Computed values

| Compound | Space group | Functional | Plasma frequency [eV] | RMS Fermi velocity [×10⁵ m/s] | Interconnect figure of merit ρλ [×10⁻¹⁶ Ω m²] | Lowest plasma frequency ω$_p$ [eV] | Maximum Drude plasma frequency [eV] | Resistivity–mean free path product along the best axis [×10⁻¹⁶ Ω m²] |
|---|---|---|---|---|---|---|---|---|
| Ni8Pt2Sn | C2/m | r2SCAN meta-GGA | 4.09 | 2.62 | 11.2 | 3.73 | 4.30 | 9.54 |
| YHfFe10 | Pmmm | r2SCAN meta-GGA | 3.88 | 3.98 | 15.5 | 3.44 | 4.22 | 12.8 |
| monoclinic Gd$_3$Pt$_2$Si$_4$ | No. 12 | r2SCAN meta-GGA | 2.71 | 3.70 | 27.1 | 2.04 | 3.18 | 20.1 |
| tetragonal Pt$_2$NiSn | No. 123 | r2SCAN meta-GGA | 2.00 | 3.08 | 42.7 | 1.77 | 2.10 | 35.4 |
| monoclinic FeNi$_6$Pt$_2$ | No. 12 | r2SCAN meta-GGA | 4.80 | 3.52 | 10.6 | 4.45 | 5.12 | 9.53 |
| tetragonal CaNiRhAs$_2$ | No. 119 | r2SCAN meta-GGA | 3.93 | 3.76 | 13.3 | 3.64 | 4.46 | 13.1 |
| orthorhombic TiCrAl | No. 38 | r2SCAN meta-GGA | 1.03 | 0.96 | 47.7 | 0.97 | 1.08 | 44.1 |
| tetragonal BaAu$_3$Ga$_4$ | No. 123 | r2SCAN meta-GGA | 5.57 | 8.43 | 14.0 | 3.67 | 6.31 | 10.9 |
| LaCoC2 | Amm2 | r2SCAN meta-GGA | 1.49 | 1.99 | 46.3 | 1.39 | 1.59 | 42.0 |
| Mg3Pd2In | P4/mmm | r2SCAN meta-GGA | 6.76 | 9.68 | 11.8 | 6.62 | 7.04 | 11.7 |
| tetragonal ScZrSb$_2$ | No. 141 | r²SCAN+rVV10 | 3.85 | 5.37 | 19.0 | 2.96 | 4.23 | 16.3 |
| tetragonal TiNbNi$_2$Si$_4$ | No. 99 | r2SCAN meta-GGA | 2.83 | 3.27 | 21.8 | 2.38 | 3.03 | 19.7 |
| orthorhombic ScTi$_2$Pd$_3$ | No. 65 | r2SCAN meta-GGA | 3.90 | 3.47 | 12.4 | 3.60 | 4.24 | 10.8 |
| orthorhombic Y$_6$Ni$_2$Ag | No. 71 | r2SCAN meta-GGA | 1.55 | 1.46 | 33.1 | 1.27 | 1.78 | 27.6 |
| Y2PtAl6Si4 | R-3m | r2SCAN meta-GGA | 3.94 | 7.35 | 24.5 | 1.91 | 4.63 | 17.9 |
| monoclinic Rh$_2$Pd$_3$Pt$_2$ | No. 12 | r2SCAN meta-GGA | 5.24 | 3.89 | 8.58 | 4.82 | 5.56 | 7.55 |